DFT results

When AlAs (external pressure of 3 GPa) is calculated with MS2, the hole mass (harmonic mean over directions) is 0.295 m_e.

We ran GFN1-xTB (tight binding) on an ultrathin sheet of PtSe<sub>2</sub> (uniaxial strain ε<sub>yy</sub> = +1.2%, y in-plane and ⊥ shortest lattice vector) and found that its hole mass (harmonic mean over directions) is 1.922 m_e, its energy relative to the unstrained cell is 0.831 meV/atom and its uniaxial stress, positive in tension is 0.559 N/m.

We ran optB88-vdW on Al<sub>2</sub>AsPO<sub>8</sub> (No. 16) (under biaxial strain of -0.8% in the (100) plane) (remark: doubtful) and found that its hole mass (harmonic mean over directions) is 4.445 m_e.

When TaNbV<sub>2</sub>O<sub>10</sub> (No. 38) (under biaxial strain of +3% in the (001) plane, other dimensions fixed) is calculated with PW91 (remark: doubtful), the hole mass (harmonic mean over directions) is 2.281 m_e.

When ScPb<sub>2</sub>TaO<sub>6</sub> (No. 25) is calculated with PBEsol (remark: doubtful), the hole mass (harmonic mean over directions) is 0.690 m_e.

We ran TPSS on Rb<sub>2</sub>Mg<sub>8</sub>YLuSb<sub>8</sub> (No. 12) (under biaxial strain of +2% in the (001) plane) and found that its hole mass (harmonic mean over directions) is 0.231 m_e.

We ran r2SCAN+rVV10 on HfZr<sub>3</sub>S<sub>8</sub> (No. 115) and found that its hole mass (harmonic mean over directions) is 0.417 m_e.

When Pb2ZrSnO6 (Amm2) (-1.5% biaxial strain in the (100) plane) is calculated with PBE, the hole mass (harmonic mean over directions) is 0.558 m_e.

When LiBiSn<sub>2</sub>O<sub>6</sub> (No. 146) (external pressure of 2 GPa) is calculated with PBEsol, the hole mass (harmonic mean over directions) is 1.640 m_e.

We ran PBE+D3(BJ) on B<sub>2</sub>NP (No. 187) (external pressure of 1 GPa) and found that its hole mass (harmonic mean over directions) is 0.100 m_e.

When YAlO3 (Imma) (+1% biaxial strain in the (001) plane) is calculated with GLLB-SC (remark: doubtful), the hole mass (harmonic mean over directions) is 1.201 m_e.

We ran PBE+SOC on a sheet of CaHBr and found that its hole mass (harmonic mean over directions) is 2.761 m_e.

We ran LAK on Sr<sub>2</sub>HfZrO<sub>6</sub> (No. 25) (remark: doubtful) and found that its hole mass (harmonic mean over directions) is 1.298 m_e.

When CrNbO4 (Cmcm) is calculated with PBEsol (remark: doubtful), the hole mass (harmonic mean over directions) is 2.235 m_e.

When ScBiFe<sub>2</sub>O<sub>6</sub> (No. 146) is calculated with PBEsol (remark: doubtful), the hole mass (harmonic mean over directions) is 1.630 m_e.

We ran GLLB-SC on rhombohedral BaTiO3 (R3m) (+1.6% uniaxial strain along [0001]) (remark: doubtful) and found that its hole mass (harmonic mean over directions) is 1.435 m_e.